Simulation summary

r2SCAN+rVV10//rev-vdW-DF2 run on elementary step CH₃OH* → CH₃* + OH* on Mo(321) at an Br precoverage of 6.3 nm⁻², cell cross-section 1.11 nm^2 (remark: the same calculation in rev-vdW-DF2 missed its lab check on clean surfaces' barriers; a structure isn't fully relaxed; the layer rearranges into a higher form than its reference, and a lower one may exist; a lower path, on which other bonds change too, may exist; any barrier to entering the layer is left out) finished: energy of the activated complex relative to the reactant in the gas phase = -0.06 eV
rev-vdW-DF2 run on reaction IrCp(CO)2* → IrCp(CO)* + CO* on Ir(111) precovered with 1.2 (Cp) per nm², cell cross-section 1.61 nm^2 (remark: this method missed its lab check on clean surfaces' barriers) finished: energy of the activated complex relative to the reactant in the gas phase = -2.94 eV
r2SCAN+rVV10//rev-vdW-DF2 run on SiH₂I₂* → SiHI₂* + H* on the Si/Ti-terminated C54-TiSi₂(131) surface (lattice parameters a < b < c) (remark: the same calculation in rev-vdW-DF2 missed its lab check; it probably has a faster way to split) finished: energy of the activated complex relative to the reactant in the gas phase = -1.88 eV
RPBE//rev-vdW-DF2 run on the reaction HCOOH* → HCOO* + H* on Ru(0001) precovered with 5.9 O per nm², 1.02 nm² cell (remark: any barrier to entering the layer is left out) finished: energy of the activated complex relative to the reactant in the gas phase = 0.38 eV